{"formula": "NiGaSn(100) slab", "sg": "F-43m, No. 216", "case": "without spin polarization", "xc": "r2SCAN meta-GGA", "E_surf [J m⁻²]": 1.27}
{"formula": "MgCdGe2P4", "sg": "I-4, No. 82", "xc": "r2SCAN meta-GGA", "calculated energy gap [eV]": 1.76}
{"formula": "TiGeSi(11-1) slab", "sg": "C2/c, No. 15", "xc": "r2SCAN meta-GGA", "WF [eV]": 4.43}
{"formula": "KNa2ScI6", "sg": "R3, No. 146", "xc": "HSE06 hybrid DFT", "calculated energy gap [eV]": 3.67}
{"formula": "NdTb3Zn2", "sg": "P4/mmm, No. 123", "xc": "r2SCAN meta-GGA", "crystallographic density Dx [g cm⁻³]": 7.90, "E_compound − E_competing phases [meV atom⁻¹]": 17, "density of states at the Fermi energy [per eV per atom]": 1.03}
{"formula": "Mn2Co", "sg": "Imma, No. 74", "xc": "r2SCAN meta-GGA", "remark": "the magnetic order is undecided", "magnetization M [μ_B/atom]": 0.00}
{"formula": "GeMoO4", "sg": "I41md", "xc": "r2SCAN meta-GGA", "volume per atom [Å³ per atom]": 10.4}
{"formula": "pentlandite nonacobalt octasulfide", "xc": "r2SCAN meta-GGA", "rigidity modulus [GPa]": 72, "Young's modulus of elasticity [GPa]": 180}